[r2SCAN+rVV10] Cs2KS7U2 [#63]: cohesive energy E_c = 4.55 eV/atom, mass density = 4.53 g/cc
[r²SCAN] BaLa2Pt [R3m]: cohesive energy E_c = 4.52 eV/atom, density of states at the Fermi level = 0.80 per eV per atom, bare Sommerfeld coefficient = 7.60 mJ/(mol K²), mass density = 6.08 g/cc, formation enthalpy with spin-orbit coupling = -0.614 eV/atom
[r²SCAN] AgLi2NpSe4 [#10]: cohesive energy E_c = 3.71 eV/atom, density of states at the Fermi level = 0.37 per eV per atom, bare Sommerfeld coefficient = 7.04 mJ/(mol K²), mass density = 6.38 g/cc
[r²SCAN] AmNaO12Sr2Ti4 [#111]: cohesive energy E_c = 6.28 eV/atom, mass density = 5.89 g/cc